Computed values

compound & symmetry & case & theory & work function φ [eV] \\
\hline
Sc₂ZrN & Immm, no. 71 & (101) surface plane, top layer Sc, then ZrN & r²SCAN & 2.86 \\